transition-state theory on r2SCAN+rVV10 run on a single Zn adatom on Mo(211) (remark: this method missed its lab check on barriers; the slab's magnetism may be an artefact; the prefactor is assumed, and may be tenfold off) finished: surface exchange rate per path for the adatom at 25 °C = 7.3e-17 s⁻¹, surface exchange rate per path for the adatom at 100 °C = 3.9e-11 s⁻¹, surface exchange rate per path for the adatom at 250 °C = 0.00013 s⁻¹, surface exchange rate per path for the adatom at 400 °C = 0.56 s⁻¹
rev-vdW-DF2 run on the reaction CH3CH2OH* → CH3CHOH* + H* on Ru(0001) precovered with 9.8 O per nm², 1.02 nm² cell (remark: the barrier may be too high, as the path starts above the reactants' lowest state) finished: C-H bond length in the transition state (breaking bond) = 1.79 angstrom, abs(ν_imag) at the TS, rigid slab = 700 cm^-1, net atomic Bader charges summed over the adsorbate in the transition state = 0.11 e, change in forward activation energy on including zero-point energy = -0.18 eV
DFT-PBEsol run on Al-doped orthorhombic Pbcn HfO2 with 12.5% of cation sites doped and charge-compensating O vacancies on 3.12% of O sites, coherent with the (001) plane of the polar phase at -2% biaxial strain, in its own most stable orientation, one SQS supercell (Hf28Al4O62) (remark: not checked against measurements) finished: shortest axis of the pseudocubic unit cell = 4.877 angstrom, intermediate pseudocubic lattice constant = 5.139 angstrom, longest pseudocubic lattice constant = 5.633 angstrom
DD-PBE0 on r2SCAN geometries run on bismuth interstitial in amorphous La2O3, lowest-energy site per supercell, averaged over supercells (remark: not checked against measurements; a learned potential made the glass; this method may prefer other sites; charge or spin leaves the guest in some cells; a charge between them is left out, as it didn't stay on the guest) finished: (+3/+5) level relative to the valence band maximum = 1.30 eV
r2SCAN on r2SCAN+rVV10 geometries run on a-InGaZnO4 (6.9 OH/nm²), surface O atom (bonded to Ga and Zn, and to Sn of the adsorbate; 0.7 Å below the adsorbate-free surface's top heavy atom) beside the adsorbed product of the step O-Sn(NMe2)3* + H2O → O-Sn(NMe2)2(OH)* + HNMe2 (earlier: Sn(NMe2)4 binds at O-H and loses NMe2 as HNMe2), adsorption density 0.86 nm⁻² (remark: one small patch, and a learned potential made the glass; the surface is metastable, as it has a lower form; the product may have lower forms) finished: ground-state Bader charge of O = -1.25 e, Bader charge of O with the core hole (hole charge included) = -0.78 e
RPBE on rescaled rev-vdW-DF2 geometries run on inward diffusion of F at the C49-TiSi2(021) surface terminated by Si, axes a < c < b, 1.2 F atoms/nm², from its most stable site on the surface to that up to 2.37 Å deep (remark: not checked against measurements; the real surface would probably be partly covered by its own adatoms) finished: overall ΔE‡ (no ZPE correction) = 3.33 eV
DFT (r2SCAN) run on P21/c monoclinic phase of Hf0.5Zr0.5O2 with Sr dopants at 3.12% of cation sites and charge-neutralizing O vacancies at 1.56% of sites, coherent with the (001) plane of the polar phase at 0% biaxial strain, in its own most stable orientation, one SQS supercell (Zr16Hf15SrO63) (remark: not checked against measurements) finished: energy difference from the polar Pca2_1 film, E − E_film(Pca2_1) = -34.1 meV per formula unit
DFT (r2SCAN) run on amorphous In-Ga-Zn-O (In:Ga:Zn = 3:1:1), O atom (bonded to 3 In and 1 Zn; 3.71 Å from the defect) at interstitial H (charge +1; as a hydroxyl; nearest metals In at 2.6 Å, Ga at 2.7 Å, In at 2.7 Å, In at 2.9 Å and In at 3.0 Å) (remark: not checked against measurements; a learned potential made the glass; without the cell's charged background, about 0.2 eV higher per unit of positive charge; with the core hole its sign may differ) finished: initial-state chemical shift of the O 1s binding energy from its mean in the defect-free film = 0.07 eV, ΔEB(O 1s, initial state) with respect to the same site in the defect-free cell = 0.12 eV
RPBE//rev-vdW-DF2 run on reaction Ni(iPr-dad)2(g) + 38 O3(g) → Ni(s) + 12 CO2(g) + 4 HCN(g) + 38 O2(g) + 14 H2O(g), iPr-dad: 1,4-diisopropyl-1,4-diazabutadiene (remark: this method missed its lab check, putting depositions too far uphill) finished: electronic contribution to the reaction energy = -128.42 eV, ΔG_rxn (200 °C, each gas at 1 bar) = -149.07 eV, ΔG_rxn (300 °C, each gas at 1 bar) = -153.39 eV, ΔG_rxn (400 °C, each gas at 1 bar) = -157.62 eV
DFT (r2SCAN) run on an extra W atom in amorphous GeS2, charge +4, mean over cells' lowest sites (remark: this method missed its lab check; a learned potential made the glass; the guest binds to a flaw of the glass in some cells) finished: minimum interatomic distance to W = 2.12 angstrom
ωB97M-V/SMD//B3LYP-D4 with no outer waters run on [VO(C6H4O2)(OH)2(H2O)]⁻ dissolved in water, distorted octahedral, singlet, ligand bound by 2 phenolic O; ligand, in any protonation state: catecholate finished: E_HOMO = -7.624 eV, E_LUMO (possibly a diffuse state) = -0.220 eV, ΔE_solv (continuum model) = -282.6 kJ mol⁻¹, magnitude of the dipole moment with the center of mass as origin = 10.84 D
RPBE on r2SCAN+rVV10 geometries run on shorted FeCAP made of (001)-oriented Pca21 Hf0.5Zr0.5O2 and W(110) electrodes, film 8 cation planes thick, ordered alloying, bcc W at the film's in-plane lattice constant, sharp monodomain, cubic fluorite reference for P, Nb monolayer substituting the top electrode's film-side first plane, polarization pointing from the top interface toward the bottom (remark: the same calculation in HSE06 missed its lab check) finished: electron Schottky barrier height with polarization pointing away from the interface = 1.01 eV, electron injection barrier at the electrode to which the polarization points = 1.81 eV, Schottky barrier for holes ΦBp (P away from the contact) = 3.17 eV, EF − EV at the interface that the polarisation points towards = 2.36 eV
B3LYP-D4/C-PCM run on Int2 of Ge-O bond breaking in Ge(SiH3)3-OH by F⁻ in aqueous solution (cluster model of SiGe), 3 further explicit waters, etchant at 1 mol/L, associative path; at this point: adduct finished: Ge–O_LG distance (LG: leaving group) = 2.462 angstrom, d(Ge–F) of the new bond = 1.908 angstrom, ∠(new bond, bond to LG) = 178 deg
optB86b-vdW run on a bilayer of α-In2Se3-type In2S3 (fourfold side up) on α-In2Se3-type In2S3 (fourfold side down) in AbBcA BaCcB stacking, under a vertical pressure of 2 GPa, sites lettered from the bottom, anions in capitals (remark: not checked against measurements; a layer's own planes slip at some shifts, so it may keep its form only by symmetry) finished: computed bandgap = 0.76 eV
LAK on r2SCAN geometries run on amorphous In-Ga-Zn oxide (In:Ga:Zn = 1:2:1), O atom (bonded to 2 Ga and 1 Zn at 1.79 to 2.02 Å), defect-free, quenched sample 8 (remark: such values missed their lab check; a learned potential made the glass) finished: ¹⁷O QCC (C_Q) = -4.79 MHz
DFT (r2SCAN) run on amorphous InZnO_x (In/Zn = 1/3), Zn atom (bonded to 4 O; 3.62 Å from the defect) at an O vacancy (charge +2; the missing O was bonded to 1 In and 3 Zn; nearest metals Zn at 2.1 Å, Zn at 2.1 Å, In at 2.5 Å, Zn at 2.8 Å and In at 3.3 Å) (remark: not checked against measurements; a learned potential made the glass; without the cell's charged background, about 0.2 eV higher per unit of positive charge; with the core hole its sign may differ) finished: initial-state chemical shift of the Zn 1s binding energy from its mean in the defect-free film = 0.14 eV, ΔEB(Zn 1s, initial state) with respect to the same site in the defect-free cell = 0.01 eV